First-principles data

Crystal  Symmetry  Case  Method  Remark  Result
Mg3Al14O24  Cm, No. 8  -  r2SCAN  -  powder d_eff 0.08 pm/V; largest second-harmonic generation d coefficient for all-parallel polarisations 0.13 pm/V; Miller δ 0.012 pm/V
Ba2GeTe2Se2  P21/m  electrons  r2SCAN with spin–orbit coupling  The undoped crystal's own electrons and holes change the coefficient by 10 μV/K or more up to 10¹⁸ per cm³ at 900 K, and the second set's often at heavier doping and lower temperature too. Those values hang on the gap, and on giving electrons and holes the same relaxation time. r2SCAN usually makes a gap too narrow. HSE06 gives these bands a gap of 1.42 eV  thermopower S with 1e+18 carriers/cm³ at 900 K -595 μV K⁻¹; thermopower S with 1e+19 carriers/cm³ at 900 K -442 μV K⁻¹; thermopower S with 1e+20 carriers/cm³ at 900 K -247 μV K⁻¹; thermopower S with 1e+21 carriers/cm³ at 900 K -83 μV K⁻¹
BaY2Se4  Pnma, No. 62  -  r2SCAN+rVV10  -  constant-volume specific heat capacity at 298 K 0.267 J g⁻¹ K⁻¹
α-tin(II) pyrophosphate  -  negative charge carriers (e⁻)  HSE06 with spin–orbit coupling  -  thermopower S with 1e+18 carriers/cm³ at 600 K -634 μV K⁻¹; thermopower S with 1e+19 carriers/cm³ at 600 K -436 μV K⁻¹; thermopower S with 1e+20 carriers/cm³ at 600 K -245 μV K⁻¹; thermopower S with 1e+21 carriers/cm³ at 600 K -89 μV K⁻¹
gadolinium chloride  P63/m, No. 176  -  HSE06  -  high-frequency relative permittivity 3.54; refractive index (RI) 1.88; optical anisotropy Δn 0.083; sub-bandgap reflectance 0.094; αel 10.8 Å³ per formula unit
GaPO3Se  P1  -  r2SCAN  signs depend on the cell's orientation  SHG tensor component d13 3.78 pm/V; SHG tensor component d33 -2.56 pm/V; SHG tensor component d12 -1.82 pm/V; SHG tensor component d14 1.31 pm/V; SHG tensor component d11 -1.17 pm/V; SHG tensor component d16 0.65 pm/V
Gd2CF2  P-3m1, No. 164  -  r2SCAN and HSE06  -  static k value 31
IrAsS  Pca21  holes  r2SCAN with spin–orbit coupling  -  thermopower S with 1e+18 carriers/cm³ at 600 K 757 μV K⁻¹; thermopower S with 1e+19 carriers/cm³ at 600 K 559 μV K⁻¹; thermopower S with 1e+20 carriers/cm³ at 600 K 362 μV K⁻¹; thermopower S with 1e+21 carriers/cm³ at 600 K 179 μV K⁻¹